Simulation summary

With PET-OMAD-S (machine-learned potential), we obtain for a CuBSSe(0 1 0) slab [No. 9] (3.6 Å thin film) a surface energy of 0.3 J/m2.
Calculations on a Cu2HfSe2Te(1 1 0) slab [No. 12] (3.8 Å thin film) with r2SCAN yield a surface energy of 0.4 J/m2.
Calculations on ordered In0.5Ga0.5S [No. 15] with PET-OMat-S (machine-learned potential) yield an elastic Debye temperature of 160.8 K.
Calculations on a Pd8Cu2In(1 0 0) slab [No. 12] (13.2 Å thin film) with r²SCAN+SOC yield a calculated band gap of 0.0 eV.
Calculations on a Pt4CuSn(1 0 0) slab [No. 12] (8.8 Å thin film) with TASK yield a work function of 4.8 eV.
With LDA, we obtain for O substituting for F (site 3 of 3) in Ge2ZrF8 [C2/m] (1 in 32) (remark: doubtful: it includes the strain energy of another functional's geometry) a substitution energy of 2.0 eV.
Calculations on LiFePb2O6 [No. 146] with SevenNet-0 (machine-learned potential) yield an elastic constant C44 of 37.76 GPa, a Poisson's ratio (Hill average) of 0.268, a longitudinal speed of sound in a polycrystal of 4.117 km/s, a transverse speed of sound in a polycrystal of 2.318 km/s and an elastic Debye temperature of 329.5 K.
With r2SCAN, we obtain for a neutral Ti-on-Mo antisite in TiMoAlN [P-3m1] (32-atom cell) a density of states within about 0.4 eV of the Fermi level of 0.513 states/eV per atom.
Calculations on the point defect V_Ni^× (site 3 of 4) in Y3Ni8Ag [No. 8] (36-atom supercell, elemental reference states) with r2SCAN yield a formation energy of 1.8 eV.
With optB86b-vdW, we obtain for Sc3S2 [No. 166] (remark: doubtful: it includes the strain energy of another functional's geometry) a formation energy of -1.7 eV/atom.
Calculations on an ordered AlP0.4Sb0.6(1 0 0) slab [No. 44] (4.2 Å thin film) with LDA yield an electron affinity of 3.8 eV.
With MS1, we obtain for a clinopyroxene NaFeGe2O6(0 0 1) slab (10.5 Å thin film) (remark: not the ground state) a largest spin moment on one atom of 4.142 μB.